First-principles data

With r2SCAN meta-GGA, we obtain for a two-dimensional crystal of monoclinic SnGeIn4Te8 (C2/m, #12) (2-layer slab) an EA of 4.96 eV.
With AM05, we obtain for a film with its surfaces parallel to the (100) planes of Ca4GeS5 (thickness: approx. 9 Å, indexing: ordered cell, substitution: Zn for outermost Ca) an EA of 2.90 eV.